Computed values

1. KRb2At3 [P-3m1, trigonal], neutral vacant K site, 24-atom supercell: r²SCAN+D3(BJ) net spin magnetisation per cell 1 μB, largest atomic spin magnetic moment 0.132 μB
2. half-Heusler TiPtGe [F-43m], W substituting for Ti, 1 in 8: LDA (remark: doubtful: the moment doesn't fit the electron count, so bands are partly filled on this k-mesh) net spin magnetisation per cell 1.251 μB, largest atomic spin magnetic moment 0.496 μB
3. Cu2HgBr3I [P1], Te substituting for I, 1 in 5: r²SCAN net spin magnetisation per cell 1 μB, largest atomic spin magnetic moment 0.169 μB
4. MoGe5N8 [Pm, monoclinic], dopant pair: middle: MS0 (remark: doubtful: the moment doesn't fit the electron count, so bands are partly filled on this k-mesh) net spin magnetisation per cell 3.778 μB, largest atomic spin magnetic moment 2.089 μB